Simulation summary

According to EAM (force field), Fe7PtNi6 (P4/mmm) has an incompressibility of 142 GPa.
According to DFT (r2SCAN), the barium magnesium lead oxide Ba6MgPbO2 (No. 225) has an incompressibility of 33 GPa.
At the DFT (PBEsol) level, CaZnIn4 intermetallic (No. 63) shows an incompressibility of 47 GPa.
According to DFT (PBEsol), Pb2Sn2Te3S (No. 123) has an incompressibility of 49 GPa.
At the Stillinger-Weber (force field) level, Cd2Hg2SeTe2S (No. 8) shows an incompressibility of 48 GPa.
According to EAM (force field), TiPd4 intermetallic (No. 87) has an incompressibility of 151 GPa.
According to PET-OMAD-S (machine-learned potential), the silver indium gallium selenide Ag3InGa2Se6 (No. 12) has an incompressibility of 72 GPa.
At the DFT (PBEsol) level, the potassium palladium selenide K2PdSe2 (No. 36) shows an incompressibility of 30 GPa.
At the DFT (PBEsol) level, Pt4NiCu4 intermetallic (No. 139) shows an incompressibility of 225 GPa.
According to DFT (PBEsol), the copper gallium bromide CuGaBr4 (No. 82) has an incompressibility of 9 GPa.
At the DFT (PBEsol) level, GaAlAsSb (No. 26) shows an incompressibility of 61 GPa.
At the DFT (PBEsol) level, Ti3Co2Cu3 intermetallic (No. 189) shows an incompressibility of 163 GPa.
According to PET-MAD-S 1.6 (machine-learned potential), Sr4Cu3Pd intermetallic (No. 6) has an incompressibility of 29 GPa.
According to DFT (PBEsol), Co2Ni2Cu (P-3m1) has an incompressibility of 221 GPa.
According to MACE-MPA-0 (machine-learned potential), Ta2Ti3Pt3 intermetallic (No. 65) has an incompressibility of 185 GPa.
According to MACE-MPA-0 (machine-learned potential), the strontium hafnium aluminum oxide Sr3HfAl2O9 (No. 164) has an incompressibility of 153 GPa.